Calculated properties

r2SCAN+rVV10 gives TaOI2F (Immm) a formation energy of -1.93 eV per atom.
r2SCAN meta-GGA gives Co2MnO6 (C2/m) a formation energy of -1.38 eV per atom.
r2SCAN meta-GGA predicts that NaCuTe (P4/nmm) has a formation energy of -0.58 eV per atom.
r2SCAN meta-GGA gives Sr6PtAs (R-3) a formation energy of -0.64 eV per atom.
r2SCAN meta-GGA gives TaNbO5 (I4/mmm) a formation energy of -2.96 eV per atom.
r2SCAN+D3 predicts that kawazulite (Bi2Te2Se) has a formation energy of -0.35 eV per atom. In the lab, it shows a formation enthalpy of -112 kJ/mol.
r2SCAN+rVV10 predicts that strontium zincate (Pnma) has a formation energy of -2.38 eV per atom.
r2SCAN+rVV10 predicts that Li2CeI6 (P-31m) has a formation energy of -1.33 eV per atom.
r2SCAN+rVV10 gives InAl3Se4 (R3m) a formation energy of -0.76 eV per atom.
r2SCAN meta-GGA predicts that Ti3Re2Ni (P-3m1) has a formation energy of -0.45 eV per atom.
r2SCAN meta-GGA predicts that HoCuPF (P4/nmm) has a formation energy of -2.16 eV per atom.
r2SCAN meta-GGA gives CsCl-type CaPd (Pm-3m) a formation energy of -0.68 eV per atom.